DFT results

- Mg2CdZn3O6(10-10) slab in P31m, #157, 14.9 Å film: PBEsol CBM depth below vacuum 4.31 eV
- rock-salt YN(001) slab, 7.4 Å film: HSE06@PBE CBM depth below vacuum 2.43 eV